Compound; Space group; Case; Functional; Remark; Core energy (core radius b) [eV/Å]; Excess volume per unit length [Å³/Å]
cubic molybdenum; No. 229; screw dislocations with b = 1/2⟨111⟩, Burgers vector b = 1/2⟨111⟩, dislocation line ∥ ⟨111⟩, periodic dipole array, core–core distance 24 Å; DFT (PBEsol); not checked against measurements; 0.453; 2.0